DFT results

NbZr$_3$N$_4$ [P4/mmm, tetragonal] by MACE-MPA-0 (machine-learned potential) → mean atomic volume 12 Å^3/atom